At the r²SCAN+rVV10//rev-vdW-DF2 level, the reaction Rh(CH2CHCH2)(CO)2* → Rh(CH2CHCH2)(CO)* + CO* on Si-terminated MnP-type RhSi(011) (axes b < a < c) (remark: the same calculation in rev-vdW-DF2 missed its lab check) shows an activation barrier from the adsorbed reactant of 0.57 eV and an energy of the transition state relative to the gas-phase reactant of -2.58 eV.
At the rev-vdW-DF2 level, the elementary step SiHOC(CF3)(CHC(CF3)(O))* → SiOC(CF3)(CHC(CF3)(O))* + H* over the Ir(111) slab (remark: this method missed its lab check) shows an activation barrier from the adsorbed reactant of 0.39 eV.
According to optB88-vdW//rev-vdW-DF2, the reaction Mo(CH3NCH2)(N(CH3)2)* → Mo(N(CH3)2)* + CH3NCH2* on Mo(111) (remark: the same calculation in rev-vdW-DF2 missed its lab check) has an activation barrier from the adsorbed reactant of 0.55 eV.
At the RPBE//rev-vdW-DF2 level, the surface reaction Ti(NH2)Cl(ads) → Ti(HCl)(NH)(ads) on TiN(100) with N/Ti termination shows an activation barrier from the adsorbed reactant of 2.92 eV.